Calculated properties

| Formula | Case | Method | Remark | Result |
|---|---|---|---|---|
| a-InGaZnO₄ terminated by OH at an areal density of 6.9 nm⁻² | band of the umbrella of CH3 bonded to Si (2 modes per cell) at the reacting site after the step O-H* + O-SiMe2(NMe2)* → (O)2SiMe2* + HNMe2 (earlier: SiMe2(NMe2)2 binds at O-H and loses NMe2 as HNMe2), 1.2 nm² cell | r2SCAN+rVV10 | such values missed their lab check in r2SCAN+rVV10; one small patch, and a learned potential made the glass; the product may have lower forms | intensity-weighted centroid of the harmonic frequencies 1248 1/cm; harmonic frequency with H replaced by D 993 1/cm |
| hydroxylated α-Al₂O₃(0001) with a bridging OH density of 15.3 nm⁻² | band of the O-H stretch of OH bonded to two Al (the lower in wavenumber of 2 such; one mode per cell) at the reacting site before the step O-H* + Si(nPr)Cl3 → O-Si(nPr)Cl2* + HCl, 1.4 nm² cell | DFT-PBEsol | such values missed their lab check in r2SCAN+rVV10 | band position (harmonic approximation) 3674 1/cm |